[PBEsol] (100) NaBGeO₄ surface in I4̄, tetragonal, thickness t = 12.1 Å: VBM depth below vacuum = 6.48 eV